rev-vdW-DF2 run on CH3C(CH2)CH2 adsorbed on the Mo (110) facet finished: shortest C-Mo distance (adsorbate C, surface Mo) = 2.17 Å, shortest H-Mo distance (adsorbate H, surface Mo) = 2.08 Å, longest C-H bond length in the adsorbate = 1.16 Å, d_max(C-C) within the adsorbate = 1.50 Å